DFT results

Compound & Case & Method & Remark & Result \\
\hline
reaction EtCpH* → (EtCp)* + H* on Al/Ni-terminated NiAl(110) & EtCpH: 1-ethylcyclopentadiene & harmonic transition-state theory on r2SCAN+rVV10//rev-vdW-DF2 & the same calculation in rev-vdW-DF2 missed its lab check on barriers & log10 k_f(200 °C) in s⁻¹ 8.9; log10 k_f(300 °C) in s⁻¹ 9.7; log10 k_f(400 °C) in s⁻¹ 10.3; log10 of the reverse reaction rate per site in s⁻¹ at unit coverages and 300 °C 5.1; log10 γ at 300 °C, γ = reaction probability per gas-surface collision -0.5 \\
surface reaction SiClI3* → SiClI2* + I* on the Si-terminated MnP-type RhSi(011) surface (axes b < a < c) & - & harmonic transition-state theory on optB88-vdW//rev-vdW-DF2 & the same calculation in rev-vdW-DF2 missed its lab check on barriers; a reactant or product has no intact minimum; further bonds break past the saddle & log10 k_f(200 °C) in s⁻¹ 12.4; log10 k_f(300 °C) in s⁻¹ 12.4; log10 k_f(400 °C) in s⁻¹ 12.4; log10 γ at 300 °C, γ = reaction probability per gas-surface collision 0.0 \\
reaction TaCl* + H* → Ta* + HCl* on N-terminated ε-TaN(10-11) & - & harmonic transition-state theory on rev-vdW-DF2 & this method missed its lab check on barriers; freeing the products takes more than this barrier; only an estimate, as no saddle converged; a reactant or product has no intact minimum & log10 of the forward reaction rate per site in s⁻¹ at unit coverages and 200 °C -24.0; log10 of the forward reaction rate per site in s⁻¹ at unit coverages and 300 °C -17.3; log10 of the forward reaction rate per site in s⁻¹ at unit coverages and 400 °C -12.5 \\
surface reaction CH2NH2_ads → CH2NH_ads + H_ads on RhAl(110), Al/Rh termination & - & harmonic transition-state theory on r2SCAN+rVV10//rev-vdW-DF2 & the same calculation in rev-vdW-DF2 missed its lab check on barriers & log10 k_f(200 °C) in s⁻¹ 4.2; log10 k_f(300 °C) in s⁻¹ 5.7; log10 k_f(400 °C) in s⁻¹ 6.8; log10 of the reverse reaction rate per site in s⁻¹ at unit coverages and 300 °C 3.5 \\
reaction Sc(acac)* → Sc(CH3C(O)CHC(CH2)O)* + H* on Al/Sc-terminated Al3Sc(111) & acac: acetylacetonate & harmonic transition-state theory on rev-vdW-DF2 & this method missed its lab check on barriers & log10 k_f(200 °C) in s⁻¹ 5.6; log10 k_f(300 °C) in s⁻¹ 6.8; log10 k_f(400 °C) in s⁻¹ 7.6; log10 of the reverse reaction rate per site in s⁻¹ at unit coverages and 300 °C 5.6 \\
SiH2OCH(CH3)2* → SiHOCH(CH3)2* + H* on the Si-terminated C54-TiSi2(111) surface & - & harmonic transition-state theory on r2SCAN+rVV10//rev-vdW-DF2 & the same calculation in rev-vdW-DF2 missed its lab check on barriers & log10 k_f(200 °C) in s⁻¹ 9.7; log10 k_f(300 °C) in s⁻¹ 10.3; log10 k_f(400 °C) in s⁻¹ 10.7; log10 of the reverse reaction rate per site in s⁻¹ at unit coverages and 300 °C 8.8 \\
reaction Ru(acac)2(CO)2* + H* → Ru(acac)(CO)2* + Hacac* on Ru(0001) & Hacac: acetylacetone (enol), acac: acetylacetonate & harmonic transition-state theory on rev-vdW-DF2 & this method missed its lab check on barriers; a lower path, on which other bonds change too, may exist; only an estimate, as no saddle converged & log10 of the forward reaction rate per site in s⁻¹ at unit coverages and 200 °C 2.4; log10 of the forward reaction rate per site in s⁻¹ at unit coverages and 300 °C 4.5; log10 of the forward reaction rate per site in s⁻¹ at unit coverages and 400 °C 6.0; log10 of the reverse reaction rate per site in s⁻¹ at unit coverages and 300 °C -3.7 \\
the reaction MoH2Cp2* → MoHCp2* + H* on Mo(110) precovered with 1.1 (Cp) per nm² & 1.75 nm² cell & harmonic transition-state theory on rev-vdW-DF2 & this method missed its lab check on clean surfaces' barriers; it may split as it lands; the barrier may be far too high, as the path may not begin at the reactant's lowest pose; only an estimate, as no saddle converged; may be too fast, as any rise to the separated fragments isn't counted & log10 k_f(200 °C) in s⁻¹ 9.8; log10 k_f(300 °C) in s⁻¹ 10.5; log10 k_f(400 °C) in s⁻¹ 11.0 \\
the reaction N2H4* + Cl* → NH2NH* + HCl* on Rh(211) & - & harmonic transition-state theory on RPBE//rev-vdW-DF2 & freeing the products takes more than this barrier; a reactant or product has no intact minimum & log10 of the forward reaction rate per site in s⁻¹ at unit coverages and 200 °C 0.1; log10 of the forward reaction rate per site in s⁻¹ at unit coverages and 300 °C 2.6; log10 of the forward reaction rate per site in s⁻¹ at unit coverages and 400 °C 4.3 \\
reaction Ti(N(CH3)2)2Cp(NH)* + H* → Ti(N(CH3)2)Cp(NH)* + HN(CH3)2* on N/Ti-terminated TiN(100) & - & harmonic transition-state theory on optB88-vdW//rev-vdW-DF2 & the same calculation in rev-vdW-DF2 missed its lab check on barriers & log10 of the forward reaction rate per site in s⁻¹ at unit coverages and 200 °C -0.6; log10 of the forward reaction rate per site in s⁻¹ at unit coverages and 300 °C 1.7; log10 of the forward reaction rate per site in s⁻¹ at unit coverages and 400 °C 3.3; log10 of the reverse reaction rate per site in s⁻¹ at unit coverages and 300 °C -7.5 \\
reaction NH* → H* + N* on Si-terminated TiSi(210) (axes b < c < a) & - & harmonic transition-state theory on RPBE//rev-vdW-DF2 & - & log10 k_f(200 °C) in s⁻¹ -1.7; log10 k_f(300 °C) in s⁻¹ 0.9; log10 k_f(400 °C) in s⁻¹ 2.8; log10 of the reverse reaction rate per site in s⁻¹ at unit coverages and 300 °C 3.7 \\
reaction acac* + HI* → Hacac* + I* on Ni(111) & Hacac: acetylacetone (enol), acac: acetylacetonate & harmonic transition-state theory on r2SCAN+rVV10//rev-vdW-DF2 & the same calculation in rev-vdW-DF2 missed its lab check on barriers & log10 of the forward reaction rate per site in s⁻¹ at unit coverages and 200 °C 12.2; log10 of the forward reaction rate per site in s⁻¹ at unit coverages and 300 °C 12.3; log10 of the forward reaction rate per site in s⁻¹ at unit coverages and 400 °C 12.4; log10 of the reverse reaction rate per site in s⁻¹ at unit coverages and 300 °C 0.2 \\
H2(ads) → 2 H(ads) on Ir(111) covered with 7.8 CH nm⁻² & 1.03 nm² surface supercell & harmonic transition-state theory on optB88-vdW//rev-vdW-DF2 & the same calculation in rev-vdW-DF2 missed its lab check on clean surfaces' barriers; a stray imaginary mode, so a lower structure may lie near; the saddle is mainly another motion than the bond's breaking & log10 k_f(200 °C) in s⁻¹ 8.2; log10 k_f(300 °C) in s⁻¹ 8.8; log10 k_f(400 °C) in s⁻¹ 9.2; log10 of the reverse reaction rate per site in s⁻¹ at unit coverages and 300 °C 7.6; log10 of the probability of reaction per impinging gas molecule at 300 °C, provided the layer does not block it -2.4 \\
elementary step CH3CHCH* + * → CH3CCH* + H* on Mo3Si(110) with Si termination & - & harmonic transition-state theory on optB88-vdW//rev-vdW-DF2 & the same calculation in rev-vdW-DF2 missed its lab check on barriers & log10 k_f(200 °C) in s⁻¹ 5.7; log10 k_f(300 °C) in s⁻¹ 7.0; log10 k_f(400 °C) in s⁻¹ 7.9; log10 of the reverse reaction rate per site in s⁻¹ at unit coverages and 300 °C 9.6 \\
Cu(CH3C(O)CHC(CH2)O)* → Cu* + CH3C(O)CHC(CH2)O* on Cu(111) & - & harmonic transition-state theory on RPBE//rev-vdW-DF2 & - & log10 k_f(200 °C) in s⁻¹ 5.7; log10 k_f(300 °C) in s⁻¹ 7.0; log10 k_f(400 °C) in s⁻¹ 7.8; log10 of the reverse reaction rate per site in s⁻¹ at unit coverages and 300 °C 11.8 \\
CH3OH* → CH2OH* + H* on the Al-terminated θ-CuAl2(001) surface & - & harmonic transition-state theory on RPBE//rev-vdW-DF2 & - & log10 k_f(200 °C) in s⁻¹ -4.2; log10 k_f(300 °C) in s⁻¹ -1.4; log10 k_f(400 °C) in s⁻¹ 0.7; log10 of the reverse reaction rate per site in s⁻¹ at unit coverages and 300 °C 1.4; log10 γ at 300 °C, γ = reaction probability per gas-surface collision -15.2 \\
the reaction HCN* → CH* + N* on Co/Si-terminated CoSi2(110) & - & harmonic transition-state theory on r2SCAN+rVV10//rev-vdW-DF2 & the same calculation in rev-vdW-DF2 missed its lab check on barriers & log10 k_f(200 °C) in s⁻¹ 1.6; log10 k_f(300 °C) in s⁻¹ 3.6; log10 k_f(400 °C) in s⁻¹ 5.0; log10 of the reverse reaction rate per site in s⁻¹ at unit coverages and 300 °C 0.0; log10 γ at 300 °C, γ = reaction probability per gas-surface collision 0.0 \\
reaction AlCl3I(a) → AlCl3(a) + I(a) on Al-terminated γ-TiAl(110) & - & harmonic transition-state theory on rev-vdW-DF2 & this method missed its lab check on barriers & log10 k_f(200 °C) in s⁻¹ 4.7; log10 k_f(300 °C) in s⁻¹ 6.0; log10 k_f(400 °C) in s⁻¹ 6.9; log10 of the reverse reaction rate per site in s⁻¹ at unit coverages and 300 °C 0.4 \\
surface reaction Al(CH3CH(CH2)CH3)(CH3)(ads) → Al(CH3)(ads) + CH3CH(CH2)CH3(ads) on the Al termination of Al3Ta(110) & - & harmonic transition-state theory on r2SCAN+rVV10//rev-vdW-DF2 & the same calculation in rev-vdW-DF2 missed its lab check on barriers; no saddle was found on the path & log10 k_f(200 °C) in s⁻¹ 10.3; log10 k_f(300 °C) in s⁻¹ 11.1; log10 k_f(400 °C) in s⁻¹ 11.7; log10 of the reverse reaction rate per site in s⁻¹ at unit coverages and 300 °C 13.1 \\
hydrogen loss from adsorbed MoO(OH) (MoO(OH)* → MoO2* + H*) on the Mo/Si-terminated (110) slab of tetragonal MoSi2 & - & harmonic transition-state theory on optB88-vdW//rev-vdW-DF2 & the same calculation in rev-vdW-DF2 missed its lab check on barriers & log10 k_f(200 °C) in s⁻¹ 3.9; log10 k_f(300 °C) in s⁻¹ 5.4; log10 k_f(400 °C) in s⁻¹ 6.4; log10 of the reverse reaction rate per site in s⁻¹ at unit coverages and 300 °C 3.0 \\
the reaction CH3CH2CH3* → CH3CHCH3* + H* on Si-terminated NiSi2(111) & - & harmonic transition-state theory on rev-vdW-DF2 & this method missed its lab check on barriers & log10 k_f(200 °C) in s⁻¹ -2.0; log10 k_f(300 °C) in s⁻¹ 0.4; log10 k_f(400 °C) in s⁻¹ 2.1; log10 of the reverse reaction rate per site in s⁻¹ at unit coverages and 300 °C -2.3; log10 γ at 300 °C, γ = reaction probability per gas-surface collision -12.5 \\
the reaction NbH3* → NbH2* + H* on Si-terminated NbSi2(10-12) & - & harmonic transition-state theory on RPBE//rev-vdW-DF2 & the surface itself rearranges; no saddle, and the path may rise further & log10 k_f(200 °C) in s⁻¹ 12.2; log10 k_f(300 °C) in s⁻¹ 12.3; log10 k_f(400 °C) in s⁻¹ 12.4; log10 of the reverse reaction rate per site in s⁻¹ at unit coverages and 300 °C 9.2 \\
the reaction cyclo[C(CH2CH3)CH2CH2CHCH]* → EtCpH* + H* on Ni-terminated δ-Ni2Si(100) (axes b < a < c) & EtCpH: 1-ethylcyclopentadiene & harmonic transition-state theory on RPBE//rev-vdW-DF2 & - & log10 k_f(200 °C) in s⁻¹ 10.5; log10 k_f(300 °C) in s⁻¹ 10.8; log10 k_f(400 °C) in s⁻¹ 11.1; log10 of the reverse reaction rate per site in s⁻¹ at unit coverages and 300 °C 8.5 \\
reaction TaHCp2* → TaH(Cp)* + (Cp)* on Si-terminated TaSi2(10-12) & - & harmonic transition-state theory on r2SCAN+rVV10//rev-vdW-DF2 & the same calculation in rev-vdW-DF2 missed its lab check on barriers; the barrier may be far too high, as the path may not begin at the reactant's lowest pose & log10 k_f(200 °C) in s⁻¹ 3.3; log10 k_f(300 °C) in s⁻¹ 4.9; log10 k_f(400 °C) in s⁻¹ 6.1; log10 of the reverse reaction rate per site in s⁻¹ at unit coverages and 300 °C -6.3 \\
the reaction CH3C(CH3)NC* → CH3C(CH2)NC* + H* on Ni/Si-terminated NiSi(111) precovered with 13.0 Si per nm² & 1.16 nm² cell & harmonic transition-state theory on r2SCAN+rVV10//rev-vdW-DF2 & the same calculation in rev-vdW-DF2 missed its lab check on clean surfaces' barriers & log10 k_f(200 °C) in s⁻¹ 2.9; log10 k_f(300 °C) in s⁻¹ 4.5; log10 k_f(400 °C) in s⁻¹ 5.6 \\
the reaction CH3CHCH3* → CH3CCH3* + H* on Al-terminated Al3Ti(110) & - & harmonic transition-state theory on r2SCAN+rVV10//rev-vdW-DF2 & the same calculation in rev-vdW-DF2 missed its lab check on barriers & log10 k_f(200 °C) in s⁻¹ -0.9; log10 k_f(300 °C) in s⁻¹ 1.4; log10 k_f(400 °C) in s⁻¹ 3.1; log10 of the reverse reaction rate per site in s⁻¹ at unit coverages and 300 °C 5.1 \\
surface reaction AlClI2_ads → AlClI_ads + I_ads on CoAl(110), Al/Co termination & - & harmonic transition-state theory on r2SCAN+rVV10//rev-vdW-DF2 & the same calculation in rev-vdW-DF2 missed its lab check on barriers; an adsorbate has partly split; the slab's lower magnetic state isn't used & log10 k_f(200 °C) in s⁻¹ 10.2; log10 k_f(300 °C) in s⁻¹ 10.6; log10 k_f(400 °C) in s⁻¹ 10.9 \\
Al(CH3CH(CH2)CH3)* → Al* + CH3CH(CH2)CH3* on Al/Ir-terminated IrAl(110) & - & harmonic transition-state theory on RPBE//rev-vdW-DF2 & a much lower path may exist & log10 k_f(200 °C) in s⁻¹ -8.5; log10 k_f(300 °C) in s⁻¹ -4.8; log10 k_f(400 °C) in s⁻¹ -2.2; log10 of the reverse reaction rate per site in s⁻¹ at unit coverages and 300 °C 5.6 \\
loss of one F atom from adsorbed SiClF3 to the surface, forming SiClF2* and F*, on Si-terminated WSi2(112) in the tetragonal phase & - & harmonic transition-state theory on r2SCAN+rVV10//rev-vdW-DF2 & the same calculation in rev-vdW-DF2 missed its lab check on barriers & log10 k_f(200 °C) in s⁻¹ 2.9; log10 k_f(300 °C) in s⁻¹ 4.5; log10 k_f(400 °C) in s⁻¹ 5.5; log10 of the reverse reaction rate per site in s⁻¹ at unit coverages and 300 °C -5.7; log10 γ at 300 °C, γ = reaction probability per gas-surface collision -8.8 \\
the reaction CH2CHCH* → CH2CHC* + H* on Co/Si-terminated CoSi(100) & - & harmonic transition-state theory on rev-vdW-DF2 & this method missed its lab check on barriers & log10 k_f(200 °C) in s⁻¹ 4.9; log10 k_f(300 °C) in s⁻¹ 6.4; log10 k_f(400 °C) in s⁻¹ 7.4; log10 of the reverse reaction rate per site in s⁻¹ at unit coverages and 300 °C 9.0 \\
the reaction SiCl2SiCl3* → SiCl3* + SiCl2* on Sc/Si-terminated ScSi(010) (axes c < a < b) & - & harmonic transition-state theory on rev-vdW-DF2 & this method missed its lab check on barriers; a bond is so stretched that an adsorbate may be little more than its pieces; only an estimate, as no saddle converged; further bonds break past the saddle & log10 k_f(200 °C) in s⁻¹ 9.6; log10 k_f(300 °C) in s⁻¹ 10.2; log10 k_f(400 °C) in s⁻¹ 10.6 \\